formula  case  method  remark  result
H-Si(100) surface (2×1, 1 H on each dimer atom)  etch step (*Si)2(*SiH)SiF + HF(g) → (*Si)(*SiH)SiF2 + *SiH (HF breaking the Si-Si back bond; biaxially strained by +2%), 1.23 nm² supercell  r2SCAN+rVV10  -  Si-F distance at the transition state (a bond that the reaction forms) 1.97 Å; Si-H distance at the transition state (a bond that the reaction forms) 1.90 Å; fluorine–hydrogen separation in the transition state for the bond that breaks 1.07 Å; scissile Si–Si bond length in the transition-state geometry 2.81 Å; lower bound on the imaginary frequency of the transition state 523 1/cm
amorphous SiO2 surface with a coverage of 4.1 OH/nm²  etch step (*O)3SiF + CHF3(g) → (*O)2SiF2 + *OCHF2 (CHF3 breaking the Si-O back bond), reacting Si: initial d(Si-F) = 1.58 Å, d(Si-O) = 1.60, 1.61, 1.63 Å, 1.63 Å bond broken, 1.45 nm² supercell  r2SCAN+rVV10  one patch of a glass that a learned potential made; one site of one small amorphous model; the reference surface relaxed to a lower form; the saddle may be that of another motion; the surface is metastable, as it has a lower form  Si-F distance at the transition state (a bond that the reaction forms) 1.64 Å; O-C distance at the transition state (a bond that the reaction forms) 2.91 Å; fluorine–carbon separation in the transition state for the bond that breaks 2.52 Å; silicon–oxygen separation in the transition state for the bond that breaks 1.69 Å
β-Si3N4(10-10) slab capped with 4.5 NH2/nm² and 4.5 NH/nm²  etch step (*N)3Si(NH2) + HF(g) → (*N)3SiF + NH3(g) (HF replacing NH2), 1.32 nm² supercell  r2SCAN+rVV10  the saddle covers only a later part of the step  Si-F distance at the transition state (a bond that the reaction forms) 2.22 Å; N-H distance at the transition state (a bond that the reaction forms) 1.01 Å; fluorine–hydrogen separation in the transition state for the bond that breaks 1.92 Å; silicon–nitrogen separation in the transition state for the bond that breaks 1.88 Å
Si0.5Ge0.5(100)-(2×1), with one H on each dimer atom  etch step (*GeH)(*Si)2SiF + HF(g) → (*Si)2SiF2 + *GeH2 (HF breaking the Si-Ge dimer bond), at the Si that starts bonded to F at 1.62, Si at 2.35, Si at 2.36 and Ge at 2.46 Å, whose 2.46 Å bond breaks, 1.22 nm² cell  r2SCAN+rVV10  one random arrangement of the alloy  Si-F distance at the transition state (a bond that the reaction forms) 2.06 Å; Ge-H distance at the transition state (a bond that the reaction forms) 2.09 Å; fluorine–hydrogen separation in the transition state for the bond that breaks 1.00 Å; silicon–germanium separation in the transition state for the bond that breaks 2.99 Å; lower bound on the imaginary frequency of the transition state 260 1/cm